Computed values

| crystal | theory | remark | result |
|---|---|---|---|
| amorphous Ge31S36Se33 | r2SCAN+rVV10 | a learned potential made the glass | harmonic heat capacity at 100 K 0.238 J/(g K); harmonic heat capacity at 150 K 0.302 J/(g K); harmonic heat capacity at 200 K 0.340 J/(g K); harmonic heat capacity at 250 K 0.363 J/(g K); harmonic heat capacity at 300 K 0.377 J/(g K); harmonic heat capacity at 400 K 0.392 J/(g K) |
| amorphous Fe40Ni40B20 | DFT-r2SCAN | a learned potential made the glass | harmonic heat capacity at 500 K 0.491 J/(g K); harmonic heat capacity at 600 K 0.499 J/(g K) |
| amorphous Fe58B26Zr11Mo5 | DFT-r2SCAN | a learned potential made the glass | harmonic heat capacity at 500 K 0.466 J/(g K); harmonic heat capacity at 600 K 0.476 J/(g K) |
| Fe₆₀Co₂₄P₁₆ glass | DFT-r2SCAN | a learned potential made the glass | harmonic heat capacity at 500 K 0.457 J/(g K); harmonic heat capacity at 600 K 0.462 J/(g K) |
| amorphous Hf49Si26La25 oxide | r2SCAN+rVV10 | a learned potential made the glass | harmonic heat capacity at 500 K 0.392 J/(g K); harmonic heat capacity at 600 K 0.407 J/(g K) |
| 44.9Ga₂O₃-55.1ZnO glass (mol%) | r2SCAN+rVV10 | a learned potential made the glass | harmonic heat capacity at 100 K 0.220 J/(g K); harmonic heat capacity at 150 K 0.318 J/(g K); harmonic heat capacity at 200 K 0.393 J/(g K); harmonic heat capacity at 250 K 0.450 J/(g K); harmonic heat capacity at 300 K 0.493 J/(g K); harmonic heat capacity at 400 K 0.547 J/(g K) |
| 43.5Nb₂O₅-30.4La₂O₃-26.1HfO₂ glass (mol%) | r2SCAN+rVV10 | a learned potential made the glass | harmonic heat capacity at 100 K 0.171 J/(g K); harmonic heat capacity at 150 K 0.249 J/(g K); harmonic heat capacity at 200 K 0.307 J/(g K); harmonic heat capacity at 250 K 0.350 J/(g K); harmonic heat capacity at 300 K 0.381 J/(g K); harmonic heat capacity at 400 K 0.421 J/(g K) |
| amorphous Ga63Zn32Sn5 oxide | r2SCAN+rVV10 | a learned potential made the glass | harmonic heat capacity at 500 K 0.569 J/(g K); harmonic heat capacity at 600 K 0.588 J/(g K) |
| 68.4TiO₂-31.6La₂O₃ glass (mol%) | r2SCAN+rVV10 | a learned potential made the glass | harmonic heat capacity at 500 K 0.518 J/(g K); harmonic heat capacity at 600 K 0.533 J/(g K) |
| amorphous Si27Sb8As7Se58 | r2SCAN+rVV10 | a learned potential made the glass | harmonic heat capacity at 100 K 0.216 J/(g K); harmonic heat capacity at 150 K 0.266 J/(g K); harmonic heat capacity at 200 K 0.297 J/(g K); harmonic heat capacity at 250 K 0.317 J/(g K); harmonic heat capacity at 300 K 0.329 J/(g K); harmonic heat capacity at 400 K 0.343 J/(g K) |
| 56SiO₂-25GeO₂-12ZnO-7TiO₂ glass (mol%) | r2SCAN+rVV10 | a learned potential made the glass | harmonic heat capacity at 500 K 0.779 J/(g K); harmonic heat capacity at 600 K 0.823 J/(g K) |
| amorphous Si69H20N11 at 2.355 g/cm³ | r2SCAN+rVV10 | a learned potential made the glass | harmonic heat capacity at 100 K 0.283 J/(g K); harmonic heat capacity at 150 K 0.452 J/(g K); harmonic heat capacity at 200 K 0.591 J/(g K); harmonic heat capacity at 250 K 0.699 J/(g K); harmonic heat capacity at 300 K 0.781 J/(g K); harmonic heat capacity at 400 K 0.891 J/(g K) |
| 61.7Al₂O₃-25.2Nb₂O₅-13.1HfO₂ glass (mol%) | r2SCAN+rVV10 | a learned potential made the glass | harmonic heat capacity at 100 K 0.185 J/(g K); harmonic heat capacity at 150 K 0.309 J/(g K); harmonic heat capacity at 200 K 0.415 J/(g K); harmonic heat capacity at 250 K 0.500 J/(g K); harmonic heat capacity at 300 K 0.566 J/(g K); harmonic heat capacity at 400 K 0.655 J/(g K) |
| amorphous Si61K30Mg9 oxide | r2SCAN+rVV10 | a learned potential made the glass; the cells have voids | harmonic heat capacity at 500 K 0.926 J/(g K); harmonic heat capacity at 600 K 0.976 J/(g K) |
| 54La₂O₃-46Al₂O₃ glass (mol%) | r2SCAN+rVV10 | a learned potential made the glass | harmonic heat capacity at 500 K 0.497 J/(g K); harmonic heat capacity at 600 K 0.514 J/(g K) |
| Si₀.₇₈B₀.₂₂O₀.₈₄₉N₀.₆₉₄ glass | r2SCAN+rVV10 | a learned potential made the glass; the cells have voids | harmonic heat capacity at 100 K 0.215 J/(g K); harmonic heat capacity at 150 K 0.369 J/(g K); harmonic heat capacity at 200 K 0.508 J/(g K); harmonic heat capacity at 250 K 0.630 J/(g K); harmonic heat capacity at 300 K 0.735 J/(g K); harmonic heat capacity at 400 K 0.896 J/(g K) |
| Ga₂₄Sb₁₈Se₃₃Te₂₅ glass | r2SCAN+rVV10 | a learned potential made the glass | harmonic heat capacity at 500 K 0.254 J/(g K); harmonic heat capacity at 600 K 0.256 J/(g K) |
| amorphous Ti65Ga13La12Hf10 oxide | r2SCAN+rVV10 | a learned potential made the glass | harmonic heat capacity at 500 K 0.605 J/(g K); harmonic heat capacity at 600 K 0.627 J/(g K) |
| 69.3SiO₂-30.7B₂O₃ glass (mol%) | r2SCAN+rVV10 | a learned potential made the glass; the cells have voids | harmonic heat capacity at 100 K 0.297 J/(g K); harmonic heat capacity at 150 K 0.445 J/(g K); harmonic heat capacity at 200 K 0.575 J/(g K); harmonic heat capacity at 250 K 0.689 J/(g K); harmonic heat capacity at 300 K 0.788 J/(g K); harmonic heat capacity at 400 K 0.947 J/(g K) |
| 50.7HfO₂-20.4Nb₂O₅-20.4Y₂O₃-8.5SiO₂ glass (mol%) | r2SCAN+rVV10 | a learned potential made the glass | harmonic heat capacity at 500 K 0.441 J/(g K); harmonic heat capacity at 600 K 0.456 J/(g K) |
| 57B₂O₃-35Li₂O-8Al₂O₃ glass (mol%) | r2SCAN+rVV10 | a learned potential made the glass | harmonic heat capacity at 500 K 1.39 J/(g K); harmonic heat capacity at 600 K 1.49 J/(g K) |
| B₀.₅₄Si₀.₄₆O₁.₁₅₃N₀.₃₈₄ glass | r2SCAN+rVV10 | a learned potential made the glass | harmonic heat capacity at 100 K 0.270 J/(g K); harmonic heat capacity at 150 K 0.425 J/(g K); harmonic heat capacity at 200 K 0.564 J/(g K); harmonic heat capacity at 250 K 0.687 J/(g K); harmonic heat capacity at 300 K 0.794 J/(g K); harmonic heat capacity at 400 K 0.966 J/(g K) |
| Si₂₂Ge₁₉As₇Se₅₂ glass | r2SCAN+rVV10 | a learned potential made the glass | harmonic heat capacity at 100 K 0.227 J/(g K); harmonic heat capacity at 150 K 0.280 J/(g K); harmonic heat capacity at 200 K 0.311 J/(g K); harmonic heat capacity at 250 K 0.330 J/(g K); harmonic heat capacity at 300 K 0.342 J/(g K); harmonic heat capacity at 400 K 0.356 J/(g K) |
| B₄₂H₂₃Si₂₃N₁₂ glass (density 1.703 g/cm³) | r2SCAN+rVV10 | a learned potential made the glass | harmonic heat capacity at 100 K 0.277 J/(g K); harmonic heat capacity at 150 K 0.469 J/(g K); harmonic heat capacity at 200 K 0.655 J/(g K); harmonic heat capacity at 250 K 0.826 J/(g K); harmonic heat capacity at 300 K 0.975 J/(g K); harmonic heat capacity at 400 K 1.20 J/(g K) |